Simulation summary

[optB86b-vdW] bilayer of WSiGeN4 (N-Si-N-W-N-Ge-N from the bottom) on MoSi2N4 in AbBcBbA CbBaBbC stacking, stacking order: bottom → top, anions: uppercase, in-plane lattices: strained to match (remark: not checked against measurements): energy of the valence band top measured from the vacuum level above = -5.802 eV, vacuum-aligned CBM (top-side vacuum reference) = -4.449 eV
[optB86b-vdW] a bilayer of ZrSSe (S-Zr-Se from the bottom) on SnSe2 in AbC BaC stacking, sites lettered from the bottom, anions in capitals, strained to a common lattice (remark: not checked against measurements): energy of the valence band top measured from the vacuum level above = -6.045 eV, vacuum-aligned CBM (top-side vacuum reference) = -5.422 eV
[optB86b-vdW] bilayer of GaSe-type Ga2SSe (S-Ga-Ga-Se from the bottom) on HfS2 in AbC BaaB stacking, stacking order: bottom → top, anions: uppercase, in-plane lattices: strained to match (remark: not checked against measurements): energy of the valence band top measured from the vacuum level above = -6.001 eV, vacuum-aligned CBM (top-side vacuum reference) = -5.054 eV
[r²SCAN+rVV10] 5-layer stack of InSe in AbbA CaaC AbbA BccB CaaC stacking, stacking order: bottom → top, anions: uppercase (remark: not checked against measurements): valence band maximum with respect to the top-side vacuum level, at 0.07 of the Γ→K distance = -5.670 eV, contribution of layer 1 from the bottom to the valence band maximum = 10 %, contribution of layer 2 from the bottom to the valence band maximum = 25 %, contribution of layer 3 from the bottom to the valence band maximum = 31 %, contribution of layer 4 from the bottom to the valence band maximum = 24 %, contribution of layer 5 from the bottom to the valence band maximum = 10 %
[optB86b-vdW] a bilayer of SnSSe (S-Sn-Se from the bottom) in AbC BcA stacking, sites lettered from the bottom, anions in capitals (remark: not checked against measurements): energy of the valence band top measured from the vacuum level above = -5.859 eV, vacuum-aligned CBM (top-side vacuum reference) = -5.383 eV
[rev-vdW-DF2 with spin-orbit coupling] Se-In-In-S-S-In-In-Se (bottom to top) In2SSe bilayer of GaSe-type layers in AbbA CbbC stacking, stacking order: bottom → top, anions: uppercase (remark: not checked against measurements): E_VBM − E_vac(top) at 0.17 of the way from Γ to M = -5.917 eV, contribution of layer 1 from the bottom to the valence band maximum = 50 %, contribution of layer 2 from the bottom to the valence band maximum = 50 %, CBM at Γ vs. vacuum (top surface) = -4.839 eV, layer 1 contribution to the CBM (layers counted from the bottom) = 50 %, layer 2 contribution to the CBM (layers counted from the bottom) = 50 %
[DFT-LDA] an SnS-type monolayer of SnGeSSe (Ge and S above, Sn and Se below), relaxed from a polar start (remark: not checked against measurements): energy of the valence band top measured from the vacuum level above = -4.878 eV, vacuum-aligned CBM (top-side vacuum reference) = -4.031 eV
[HSE06 on r²SCAN+rVV10 geometries] monolayer PtS2 on a polar monolayer of α-In2Se3-type Al2Te3, 2×2 on √3×√3 cells, rotated by 30°, the polar layer strained to fit, the polar layer's dipole towards PtS2, which lies on its fourfold side (remark: not checked against measurements): valence band maximum relative to the vacuum above (at 0.40 of the way from Γ to K in the supercell's folded zone) = -4.692 eV, contribution of layer 1 from the bottom to the valence band maximum = 100 %, contribution of layer 2 from the bottom to the valence band maximum = 0.00 %, conduction band minimum relative to the vacuum above (at 0.92 of the way from Γ to M in the supercell's folded zone) = -4.366 eV, layer 1 contribution to the CBM (layers counted from the bottom) = 2 %, layer 2 contribution to the CBM (layers counted from the bottom) = 98 %